Task: estimate the hybrid DFT (HSE06) result for monoclinic LuAlTa<sub>2</sub>O<sub>8</sub> [P2, #3].
Answer: computed band gap 5.25 eV

Q: What does DFT (r2SCAN) give for As substituting for Se (next to 3 Al) in a sheet of InAlSe3 (4.76% As) (remark: doubtful)?
A: The work function is 6.57 eV.